Calculated properties

DFT-HSE06 gives a sheet of GaSe a calculated largest gap near EF of 2.925 eV and a calculated ε(lowest unoccupied) − ε(highest occupied) of 2.925 eV.